First-principles data

| formula | symmetry | functional | B–H nearest-neighbor distance [Å] | Fr–H nearest-neighbor distance [Å] | Fr–At nearest-neighbor distance [Å] |
|---|---|---|---|---|---|
| Fr3(B12H12)At | R-3m | r2SCAN meta-GGA | 1.20 | 3.29 | 3.78 |